First-principles data

bare Ru(0001), HfCl4 adsorbed on a full inhibitor layer of bis(dimethylamino)dimethylsilane (bound by SiMe2(NMe2)2 → SiC6H17N2* + ½ H2; 1.9 per nm²), 1.57 nm² cell by optB88-vdW//r2SCAN+rVV10 (remark: not checked against measurements) => molecular adsorption energy (negative if bound) -0.85 eV
β-Si₃N₄(0001) surface terminated with 6.0 OH nm⁻² and 6.0 NH nm⁻², bis(cyclopentadienyl)dihydridomolybdenum adsorbed, 1.50 nm² cell by r2SCAN+rVV10 (remark: not checked against measurements; the slab has a lower form) => molecular adsorption energy (negative if bound) -0.86 eV
α-cristobalite SiO2(101) with 4.9 single silanols per nm², (dimethylamino)trimethylsilane adsorbed, 1.63 nm² cell by r2SCAN+rVV10 (remark: not checked against measurements) => molecular adsorption energy (negative if bound) -1.02 eV
clean (110) surface of tungsten, bis(cyclopentadienyl)dihydridomolybdenum adsorbed on a full inhibitor layer of acetylacetone (enol) (bound by Hacac → C5H7O2* + ½ H2; 2.7 per nm²), 1.48 nm² cell by r2SCAN+rVV10 (remark: not checked against measurements) => molecular adsorption energy (negative if bound) -0.58 eV
TiN(111) + 1 ML O (next-layer N sites) + 1/3 ML H (on O), tricarbonyl(trimethylenemethane)ruthenium adsorbed, 0.93 nm² cell by rev-vdW-DF2//r2SCAN+rVV10 (remark: not checked against measurements) => molecular adsorption energy (negative if bound) -0.60 eV